Computed values

perovskite phase of CaHfO3, stress-free, space group Pnma
functional: r2SCAN+rVV10
remark: not checked against measurements
shortest pseudocubic lattice constant: 3.971 Å
middle pseudocubic lattice constant: 3.980 Å
longest pseudocubic lattice constant: 3.980 Å
V_f.u.: 62.87 Å3
largest deviation of an atom from its ideal position: 0.62 angstrom

perovskite SrHfO3, stress-free, space group Pnma
functional: r2SCAN+rVV10
remark: not checked against measurements
shortest pseudocubic lattice constant: 4.071 Å
middle pseudocubic lattice constant: 4.078 Å
longest pseudocubic lattice constant: 4.078 Å
V_f.u.: 67.69 Å3
largest deviation of an atom from its ideal position: 0.41 angstrom